{"formula": "the aqueous oxidation of the Si-Si bond of SiH2F-SiH3 (a cluster model of silicon) by H2O2", "case": "3 further explicit waters, etchant at 1 mol/L, multistep oxidation", "xc": "ωB97M-V/C-PCM//B3LYP-D4", "remark": "this method missed its lab check; the change with temperature is unreliable", "decadic logarithm of the Eyring–Polanyi rate per bond in s⁻¹ at 80 °C with etchant at 1 mol dm⁻³": -3.2}
{"formula": "Si–N scission of a water-solvated silicon nitride cluster (Si(NH2)3-N(SiH3)2) by HF in combination with the H3O⁺ cation", "case": "extra explicit H2O: 3, etchant: 1 mol/L, preassociated, mechanism: associative", "xc": "ωB97M-V/C-PCM//B3LYP-D4", "remark": "this method missed its lab check; the change with temperature is unreliable; probably overstates the barrier, as another protonated group would leave first; ωB97M-V's Si-N barriers are far below those from measured etch rates", "log10(k_Eyring/s⁻¹) per bond at 80 °C with 1 mol/L pre-associated etchant": -1.0}
{"formula": "HF attack on Si(OH)3-CH2SiH3 (a cluster representing SiC or SiCO) in water leading to Si–C cleavage", "case": "1 further explicit water, etchant at 1 mol/L, dissociative path", "xc": "LC-ωPBE-D3(BJ)/SMD//B3LYP-D4", "remark": "this method missed its lab check; the change with temperature is unreliable", "decadic logarithm of the Eyring–Polanyi rate per bond in s⁻¹ at 80 °C with etchant at 1 mol dm⁻³": -12.8}
{"formula": "Si–N bond cleavage in the silicon nitride cluster model Si(OH)3-NHSiH3 by HF with acetic acid in aqueous solution", "case": "extra explicit H2O: 3, etchant: 1 mol/L, preassociated, mechanism: associative", "xc": "PBE0-D3(BJ)/SMD//B3LYP-D4", "remark": "this method missed its lab check; the change with temperature is unreliable; ωB97M-V's Si-N barriers are far below those from measured etch rates", "log10(k_Eyring/s⁻¹) per bond at 80 °C with 1 mol/L pre-associated etchant": 5.8}
{"formula": "Si-H scission by F⁻(aq) (SiGe model cluster: Si(GeH3)2(OH)-H)", "case": "plus 3 explicit H2O, etchant conc. 1 M, proceeding associatively", "xc": "LC-ωPBE-D3(BJ)/SMD//B3LYP-D4", "remark": "this method missed its lab check; the change with temperature is unreliable; rough, as its top isn't a saddle", "decadic logarithm of the Eyring–Polanyi rate per bond in s⁻¹ at 80 °C with etchant at 1 mol dm⁻³": -3.5}
{"formula": "aqueous cleavage of the Si-Si bond of Si(OSiH3)2(SiH3)-SiH3 (a cluster model of silicon under its native oxide) by water", "case": "direct reaction in pure water with 3 more waters included explicitly, no intermediate adduct", "xc": "LC-ωPBE-D3(BJ)/SMD//B3LYP-D4", "remark": "this method missed its lab check; the change with temperature is unreliable", "log₁₀(k_TST/s⁻¹) per bond (pure H₂O, 80 °C)": -3.3, "log₁₀(k_TST/s⁻¹) per bond (pure H₂O, 160 °C)": -1.8}
{"formula": "aqueous cleavage of the Si-O bond of Si(C2H5)(OH)2-OSiH3 (a cluster model of a low-k film or a silane's monolayer) by water", "case": "3 additional explicit water molecules, pure water, associative mechanism", "xc": "LC-ωPBE-D3(BJ)/SMD//B3LYP-D4", "remark": "this method missed its lab check; the change with temperature is unreliable", "log₁₀(k_TST/s⁻¹) per bond (pure H₂O, 80 °C)": -5.2, "log₁₀(k_TST/s⁻¹) per bond (pure H₂O, 160 °C)": -3.7}
{"formula": "aqueous oxidation of the Si-Si bond of SiH(OH)-Si on an edge of a ten-atom cage cut from silicon and capped with H, as on a (100) face (a cluster model of silicon) by peracetic acid", "case": "extra explicit H2O: 3, etchant: 1 mol/L, reaction type: multistep oxidation", "xc": "LC-ωPBE-D3(BJ)/SMD//B3LYP-D4", "remark": "this method missed its lab check; the change with temperature is unreliable; a lower path may exist", "decadic logarithm of the Eyring–Polanyi rate per bond in s⁻¹ at 80 °C with etchant at 1 mol dm⁻³": -3.4}